Calculated properties

Crystal  Symmetry  Case  Method  Remark  Electron band mass [m₀]
orthorhombic WMo3S8  Pmm2  +2% (010) biaxial strain  optB86b-vdW  -  0.61
PbTi2SiO8  P3m1  at 4 GPa  LDA  -  0.76
corundum-type lutetium sulfide  -  uniaxial strain ∥ [11-20]: +2%, transverse dimensions constant  PBEsol  doubtful  0.88
tetragonal Hf3ZrO8  P-42m  -3% uniaxial strain parallel to [001]  r2SCAN  -  0.86